[r²SCAN+rVV10] phosphorus(010) on a calcium metaborate (101) substrate: ideal work of separation = 0.301 J m⁻², closest atomic contact across the interface = 3.03 Å, interface dipole potential = 0.107 eV
[r²SCAN+rVV10] lithium chloride (110) with a zinc(0001) overlayer (remark: this method failed a lab check: a work of adhesion's change between two substrates): ideal work of separation = 0.310 J m⁻², metal–substrate work of adhesion W_a (not exceeding 2σ_metal) = 0.312 J m⁻², equilibrium wetting angle θ_eq = 117 deg
[r²SCAN+rVV10] gold(I) bromide (001) on an indium phosphide (100) substrate: ideal work of separation = 0.807 J m⁻², closest atomic contact across the interface = 2.28 Å, interface dipole potential = -0.423 eV
[G₀W₀@r²SCAN, before the exciton] Ba2CaP2 (Cmcm): theoretical G0W0 band gap without excitonic effects = 1.65 eV
[r²SCAN+rVV10 with HSE06 band edges] calcium metaantimonate (10-11)/zinc oxide (10-10) heterojunction: valence band offset of the film with respect to the substrate = -1.49 eV, conduction band offset of the film with respect to the substrate = 0.791 eV
[r²SCAN+rVV10] AlInAs2(100) [zincblende (110)] on a zinc telluride (100) substrate, coincidence cell 2: ideal work of separation = 0.484 J m⁻², closest atomic contact across the interface = 2.39 Å, interface dipole potential = -0.00974 eV
[r²SCAN+rVV10 with HSE06 band edges] zirconium(0001)/monoclinic alumina(100) Schottky contact (remark: this method failed a lab check: a barrier's change between two metals on one substrate): φ_Bn = 1.60 eV, φ_Bp = 5.04 eV
[r²SCAN+rVV10] TiO2-terminated barium titanate (001) with a lead(111) overlayer: interfacial spacing d = 2.73 Å
[r²SCAN+rVV10] SrPd5(0001) on an Al2Ge2O7(11-1) substrate: closest atomic contact across the interface = 2.15 Å
[r²SCAN+rVV10] Ti-terminated lead titanate (100) with a rhodium(111) overlayer (remark: this method failed a lab check: a work of adhesion's change between two substrates): ideal work of separation = 1.70 J m⁻², metal–substrate work of adhesion W_a (not exceeding 2σ_metal) = 1.70 J m⁻², equilibrium wetting angle θ_eq = 111 deg
[r²SCAN+rVV10] Sc3Te4 (R3m): theoretical band-gap energy = 0.00 eV
[r²SCAN+rVV10 with HSE06 band edges] titanium(0001)/AlInAs2(100) [zincblende (110)] Schottky contact (remark: this method failed a lab check: a barrier's change between two metals on one substrate): φ_Bn = 0.715 eV, φ_Bp = 0.683 eV
[r²SCAN+rVV10 with HSE06 band edges] Im-3m Mo(110) on Pbam Bi2Al4O9(010), fit 2 (remark: this method failed a lab check: a barrier's change between two metals on one substrate): φ_Bn = 1.13 eV, φ_Bp = 2.73 eV
[HSE06 with r²SCAN's spin-orbit shift] 1L-MoSSe/1L-PbBi2Te4: theoretical bandgap of the top layer = 1.94 eV
[r²SCAN+rVV10] P42/mnm CrO2(100) on Amm2 BaTiO3(100): closest atomic contact across the interface = 1.79 Å, interface dipole potential = 1.24 eV
[a dielectric-dependent hybrid + spin-orbit coupling] BaxSr1−xZrO3 (x = 0.5)–strontium zirconate heterointerface, pseudomorphic on Ba0.5Sr0.5HfO3(001) (remark: this method failed a lab check: barrier for electrons): conduction band offset of the second layer with respect to the first layer = 0.337 eV
[r2SCAN] film of P0.9Al0.1O2.4 on 4H-SiC (remark: a learned potential made the glass): gate dielectric density = 1.85 g cm⁻³, relative permittivity of the insulating film at optical frequencies = 1.94
[r²SCAN+rVV10 with HSE06 band edges] FeNi(100)/silver indium selenide (110) Schottky contact (remark: this method failed a lab check: a barrier's change between two metals on one substrate): φ_Bn = -0.254 eV, φ_Bp = 1.14 eV
[r²SCAN+rVV10] SrPd2(110) on a dirhodium phosphide (110) substrate: ideal work of separation = 2.84 J m⁻², closest atomic contact across the interface = 2.16 Å, work function of the film minus that of the substrate = -1.04 eV
[r²SCAN with HSE06 band edges] yttrium antimonide contact to Ga2AsSb(001) (remark: this method failed a lab check: a barrier's change between two contacts on one III–V crystal; this method failed a lab check: a barrier's change between two nitrides or other such compounds on Si or Ge): φ_Bn = 0.332 eV, φ_Bp = 0.0795 eV
[HSE06 with r²SCAN's spin-orbit shift] 1L-scandium oxybromide/1L-bismuth telluroiodide: theoretical bandgap of the bottom layer = 1.17 eV, theoretical bandgap of the top layer = 4.83 eV
[r²SCAN+rVV10 with HSE06 band edges] cubic zirconia(110)/calcium tungstate (001) heterojunction: valence band offset of the film with respect to the substrate = 1.38 eV, conduction band offset of the film with respect to the substrate = 0.792 eV
[r²SCAN+rVV10 with HSE06 band edges] P63/mmc Al5C3N(0001) on I-42d AgInS2(101): valence band offset of the film with respect to the substrate = 0.631 eV, conduction band offset of the film with respect to the substrate = 1.48 eV
[r²SCAN+rVV10] nickel bromide (0001) on an antimony telluride (0001) substrate: ideal work of separation = 0.214 J m⁻², closest atomic contact across the interface = 3.74 Å, interface dipole potential = 0.162 eV
[HSE06 + spin-orbit coupling] ZnS1−xTex (x = 0.125)–Hg0.25Zn0.75S0.9375Te0.0625 heterointerface, pseudomorphic on Zn0.75Cd0.25S(001): conduction band offset of the second layer with respect to the first layer = -0.666 eV, valence band offset of the first layer with respect to the second layer = 0.0444 eV, theoretical bandgap of the first layer = 2.60 eV, theoretical bandgap of the second layer = 1.98 eV
[r²SCAN with hybrid band edges] amorphous Ti0.8Mg0.2O1.8 on GaN (remark: a learned potential made the glass; this method failed a lab check: barrier for electrons): conduction band offset of the insulator with respect to the semiconductor = 0.724 eV
[r²SCAN+rVV10] P3m1 CuScS2(11-20) on P4/nmm LaCuOS(001): ideal work of separation = 1.13 J m⁻², closest atomic contact across the interface = 2.22 Å, interface dipole potential = 0.284 eV
[r²SCAN+rVV10 with HSE06 band edges] sodium sulfide (110)/lutetium pyrosilicate (010) heterojunction: valence band offset of the film with respect to the substrate = 1.16 eV, conduction band offset of the film with respect to the substrate = -1.98 eV
[r²SCAN+rVV10 with HSE06 band edges] MgBr2 on PbBi2Te4: conduction band offset of the top layer with respect to the bottom layer = 2.75 eV
[r²SCAN+rVV10 with HSE06 band edges] RbHoS2(0001)/tantalum(V) nitride (001) heterojunction (remark: 4f levels left out): valence band offset of the film with respect to the substrate = 1.88 eV, conduction band offset of the film with respect to the substrate = 2.80 eV
[r2SCAN] Ir3Co on a hafnium oxide substrate (remark: a learned potential made the glass): work function of the separated electrode = 4.99 eV, unrelaxed W_sep = 1.99 J m⁻²
[r²SCAN+rVV10 with HSE06 band edges] 1L-magnesium bromide/1L-gallium selenide: conduction band offset of the top layer with respect to the bottom layer = 1.19 eV